Calculated properties

1. ordered Mg0.5Zn0.5Se in Pnma, No. 62: r²SCAN+rVV10 volume 28 Å³ per atom
2. FeF3 in R-3: r²SCAN+U+rVV10 electron mass (in the ab plane) 46 m_e
3. K2MgSiO4 in Pca21: HSE06 theoretical least direct gap 5.88 eV, theoretical band gap with spin-orbit coupling 5.88 eV
4. PrTeI in Pmmn, No. 59: r²SCAN+rVV10 shifted to the HSE06 gap refractive index at long wavelengths 2.70, electronic permittivity 7.31, refractive index at 589 nm 2.80, birefringence at long wavelengths 0.335, birefringence at 589 nm 0.193, onset of direct absorption at 1 per μm 1.07 eV
5. Li3Y2ScSe6 in C2/m, No. 12: r2SCAN nearest neighbours (Sc–Se) 2.73 Å, nearest neighbours (Li–Se) 2.77 Å, nearest neighbours (Y–Se) 2.84 Å
6. Sc2MgInC in P4/mmm, No. 123: r2SCAN mean Bader charge (Sc) 1.56 e, mean Bader charge (Mg) 1.58 e, mean Bader charge (In) -2.14 e, mean Bader charge (C) -2.54 e
7. Mg3Pd2In4 in C2/m, No. 12: r2SCAN nearest neighbours (Pd–In) 2.73 Å, nearest neighbours (Mg–Pd) 2.86 Å
8. Ca2Rh2Sb in C2/c, No. 15: r2SCAN nearest neighbours (Rh–Sb) 2.62 Å, nearest neighbours (Ca–Rh) 3.05 Å
9. Sc2AlGe2 in C2/m, No. 12: r2SCAN absorption of a small sphere in water (400 to 700 nm) 12 μm²/μm³, absorption of a small sphere in water (700 to 1350 nm) 4.7 μm²/μm³
10. IrPd3Ga4 in R3: r2SCAN electrons per atom (filled shells, Ga 4p) 2.1, band centre from the Fermi level (filled shells, Ga 4p) -4.14 eV
11. Ca3Pd4 in R-3, No. 148: r2SCAN volume 21 Å³ per atom
12. SrLaON in Pbcm, No. 57: r2SCAN electron effective mass 0.64 electron masses